First-principles data

DFT-HSE06 predicts that an interface-adjacent As vacancy in the Al2O3/In0.5Ga0.5As(001) heterostructure with a cation-terminated In0.5Ga0.5As surface (2.0 Å into the In0.5Ga0.5As from interface 1, the upper cation-terminated (001) face of In0.5Ga0.5As against Al2O3) (remark: one site in one model; one charge is only metastable; includes a wider rearrangement of the stack; this method missed its lab check) has a transition level above valence band of In0.5Ga0.5As (+3/+1) of -0.44 eV, a transition level above valence band of In0.5Ga0.5As (+2/+1) of -1.09 eV, a transition level above valence band of In0.5Ga0.5As (+1/0) of 0.71 eV, a transition level above valence band of In0.5Ga0.5As (+1/-1) of 0.63 eV, a transition level above valence band of In0.5Ga0.5As (0/-1) of 0.55 eV and a transition level above valence band of In0.5Ga0.5As (-1/-2) of 1.93 eV.